Simulation summary

1. Ba4PtP, (001)-oriented slab, around 10 Å in thickness, indices relative to the ordered structure's axes: DFT-r2SCAN work function φ 2.31 eV
2. Ca3RhCu (space group Pmmn, #59), (1 0 0) slab, film thickness 12.6 Å: DFT-r2SCAN work function φ 2.98 eV
3. PdPt2NiGe2 (space group P3m1, #156), (11-20) slab, film thickness 8.0 Å: DFT-PBEsol work function φ 4.96 eV
4. Y3Cu2Zn4 (space group C2/m, #12), (0 0 1) slab, film thickness 15.1 Å: HSE12s work function φ 3.09 eV
5. FePt4 (space group I4/m, #87), (1 1 0) slab, film thickness 4.3 Å: HISS (remark: doubtful: the cells may be in different spin or electronic states, so their differences needn't come from the stated change) work function φ 5.12 eV
6. Ti2Mo6Al (space group C2/m, #12), (1 1 0) slab, film thickness 8.3 Å: DFT-r2SCAN work function φ 4.03 eV
7. MnFe6Al5, (010)-oriented slab, slab thickness ca. 12 Å, Miller indices {110} referred to the underlying cubic lattice: DFT-PBEsol work function φ 4.75 eV
8. LuZn2 (space group Imma), (110) surface, 5.5 Å film: HISS work function φ 3.50 eV
9. ZrTi3Nb3 (space group P21/m, #11), (1 0 0) slab, film thickness 13.3 Å: DFT-PBEsol work function φ 3.65 eV
10. TaIr (space group I41/amd, #141), (0 0 1) slab, film thickness 10.4 Å: r2SCAN+rVV10 work function φ 4.49 eV
11. Sc4CS3 (space group I4/mmm, #139), (1 0 0) slab, film thickness 10.1 Å: DFT-r2SCAN work function φ 2.80 eV
12. Ti3CoSi2 (space group Pnnm), (001) surface, 11.2 Å film: DFT-r2SCAN work function φ 4.10 eV
13. Ir8Pd (space group I4/mmm), (100) surface, 8.1 Å film: MS1 work function φ 4.90 eV
14. HfPdAgAl (space group F-43m), (110) surface, 11.4 Å film: r2SCAN+D3(BJ)-ATM+SOC work function φ 4.20 eV
15. SrSc4Zn5 (space group P4/mmm, #123), (1 0 1) slab, film thickness 10.0 Å: DFT-HSE06 work function φ 3.36 eV
16. HfTiN (space group P3m1, #156), (11-20) slab, film thickness 6.2 Å: r2SCAN+SOC work function φ 3.19 eV
17. BaLaAu2Sn2 (space group P-3m1, #164), (11-20) slab, film thickness 7.2 Å: DFT-PBEsol work function φ 3.66 eV
18. CePd2Si2 (space group I4/mmm, #139), (1 0 0) slab, film thickness 6.2 Å: DFT-PBEsol work function φ 3.98 eV
19. Hf3PtCu2Zn3 (space group P-62m, #189), (10-10) slab, film thickness 17.7 Å: r2SCAN+SOC work function φ 3.91 eV
20. TaTe2 (space group R3m), sheet, 1 layer: DFT (LDA) work function φ 5.22 eV
21. UNi2In (space group Fm-3m), (110) surface, 6.8 Å film: DFT (LDA) work function φ 3.43 eV
22. IrCo2Ni (space group P-6m2), (11-20) surface, 6.5 Å film: HSE03 work function φ 4.33 eV
23. WMo, (111) film, about 7 Å thick, with Ru for the outermost W: DFT-HSE06 work function φ 4.51 eV
24. Rh3Co7 (space group Amm2, #38), (1 1 0) slab, film thickness 7.8 Å: DFT-r2SCAN work function φ 4.51 eV